Simulation summary

We ran r2SCAN+rVV10//rev-vdW-DF2 on the reaction SiHCl2* → SiCl2* + H* on Ru(0001) (remark: the same calculation in rev-vdW-DF2 missed its lab check) and found that its activation barrier relative to the adsorbed reactant is 0.01 eV.
We ran rev-vdW-DF2 on CH$_3$C* dissociation into CH$_3$* and C* on the Si-terminated TaSi$_2$(10-12) surface (remark: this method missed its lab check; the surface itself rearranges) and found that its activation barrier relative to the adsorbed reactant is 2.03 eV.
We ran optB88-vdW//rev-vdW-DF2 on the reaction MoOF* → MoO* + F* on Mo(321) (remark: the same calculation in rev-vdW-DF2 missed its lab check) and found that its activation barrier relative to the adsorbed reactant is 0.44 eV.
When cyclo[CH$_2$CH$_2$CH$_2$CH$_2$CH$_2$]* → cyclo[CH$_2$CH$_2$CH$_2$CH$_2$CH]* + H* on Si-terminated PtSi(011) (b < a < c) is calculated with r2SCAN+rVV10//rev-vdW-DF2 (remark: the same calculation in rev-vdW-DF2 missed its lab check), the activation barrier relative to the adsorbed reactant is 1.01 eV and the apparent activation energy relative to the gas-phase reactant is 0.53 eV.